First-principles data

HSE06 run on zinc-blende gallium(III) arsenide (F-43m, no. 216), sulfur substituting for arsenic (S_As), q = +1 finished: radial distance R of the 4 nearest Ga atoms from S = 2.49 Å, S–Ga bond-stretching stiffness for each of the 4 Ga atoms closest to S = 2.0 eV/Å²